When a 4-atom Zn cluster on bare distorted cubic TaN(100) (lowest in energy among the heaped or upright isomers) is calculated with GGA-PBEsol (remark: a soft, vacancy-free slab, unlike the real crystal), the min. d(Zn–Zn), intracluster is 2.50 angstrom, the distance to the nearest surface N atom is 2.17 angstrom, the Q_Bader of the cluster is -0.10 e, the Hirshfeld net spin population N↑ − N↓ of the cluster is 0.0 μB and the adhesion energy of the cluster to the support, without cluster relaxation energy (positive = attractive) is 2.37 eV. When polar orthorhombic (Pca21) HfO2 with Ba on 6.25% of the cation sites and compensating vacancies on 3.12% of the O sites ((001) film at -2% biaxial strain, one quasi-random Hf30Ba2O62 cell, single domain, axis 1 the long one and 3 along the polarization as counted from fluorite) is calculated with r²SCAN+rVV10 (remark: not checked against measurements), the e33 piezoelectric coefficient is -0.95 C/m2, the e31 piezoelectric coefficient is -0.93 C/m2, the e32 piezoelectric coefficient is -1.78 C/m2, the e15 piezoelectric coefficient is -0.10 C/m2 and the e24 piezoelectric coefficient is 0.55 C/m2. We ran TASK on r²SCAN geometries on InSb (F-43m) with Sn on 3.12% of the Sb sites (4.5×10²⁰ cm⁻³) (periodic array of neutral dopants, at the undoped r2SCAN+rVV10 lattice, no spin-orbit coupling) (remark: not checked against measurements) and found that its depth of the Fermi level below the VBM is 0.200 eV and its Fermi level position below the conduction band minimum is 0.571 eV. When a freestanding (111) thin film (t = 3.08 nm) of Rh (Fm-3m) (thickness: 14 atomic layers, top-side adsorbate: ordered H at 8 atoms/nm², temperature: 300 K, transport direction: [10-1], partitioning: atomic-sphere projection) is calculated with r2SCAN meta-GGA (remark: magnetic here, unlike the bulk, perhaps spuriously; functionals differ widely on its moments), the relative contribution of atomic layer 12 from the top to the ballistic conductance is 6.4 %, the relative contribution of atomic layer 13 from the top to the ballistic conductance is 7.4 % and the relative contribution of atomic layer 14 from the top to the ballistic conductance is 7.9 %. We ran TASK on an interface-adjacent O interstitial in the Al2O3/GaN(0001) heterostructure (0.2 Å into the amorphous Al2O3 from interface 2, the N face, (000-1), of GaN against Al2O3, bonded to 3 Al at charge 0, bonded to 4 Al at charge -2) (remark: one site in one model; shallow levels aren't counted; the defect moves or rebonds away from this site; its depth differs with its charge) and found that its energetically favoured charge state with E_F at the top of the GaN valence band is 0.00 e and its stable charge state at the CBM of GaN is -2 e. We ran rev-vdW-DF2 on 2L WSSe (SWSe–SeWS, AbA BcB stacking) (under 1 GPa of vertical compressive stress, atomic planes lettered upward, capitals mark anions) (remark: not checked against measurements) and found that its potential step (top vacuum minus bottom vacuum) is -51.4 mV, its rigid-layer shear mode frequency is 18.1 1/cm, its layer-breathing mode (LBM) frequency for rigid layers is 32.0 1/cm, its VB1–VB2 splitting at K is 67 meV and its site-averaged interlayer electrostatic potential difference φ_upper − φ_lower is -48.7 mV. We ran LAK on r²SCAN geometries on Cd-doped 3C-SiC (F-43m) with 3.12% of the Si sites substituted (1.5×10²¹ cm⁻³) (non-SOC calculation, ordered array of neutral impurities, host at its undoped r2SCAN lattice constants) (remark: not checked against measurements) and found that its ΔE_C on doping (host-core aligned) is 0.164 eV, its remaining spectral weight at the bottom of the conduction band is 93 %, its Cd share of the CB edge is 3.6 % and its minority-spin CBM minus majority-spin CBM is 0.008 eV. When W on Hf's site next to a vacancy of O in monoclinic HfO2 (P21/c) (on the O site with 3 Hf neighbours at a mean 2.08 Å, net spin 3 μB at charge -1 and 2 μB at charge -2) is calculated with HSE06 hybrid DFT (remark: the spin is unsure), the (1-/2-) thermodynamic transition level above the valence band edge is 4.88 eV and the (1-/2-) thermodynamic transition level below the conduction band edge is 0.84 eV.